| Compound | Space group | Theory | Calculated band gap [eV] |
|---|---|---|---|
| Ca₄PS₂Cl | I4/mmm | HSE06 hybrid DFT | 2.34 |